monoclinic hafnium dioxide, Al_Hf-Cu_i associate, lowest formation energy configuration for each q
functional: HSE06
remark: not checked against measurements
lowest eigenvalue of the elastic dipole tensor in charge state 0 (positive for lattice expansion): -6.5 eV
median of the three elastic dipole tensor eigenvalues for the defect with charge 0 (positive when the crystal tends to expand): 1.8 eV
largest eigenvalue of the defect force-dipole tensor at charge 0 (positive when the defect expands the lattice): 6.2 eV

3C-silicon carbide, Se_Si-v_Si associate, most stable configuration on the diffusion path
functional: PBEsol
remark: not checked against measurements
lowest principal value of the elastic dipole tensor for q = +1, EF = E_VBM (positive = expansive): -25.7 eV
middle eigenvalue of the elastic dipole tensor, charge state +1, EF at the valence band maximum (positive for lattice expansion): -2.9 eV
largest elastic dipole eigenvalue at charge +1, Fermi energy at the valence-band maximum (positive if the lattice expands): 4.0 eV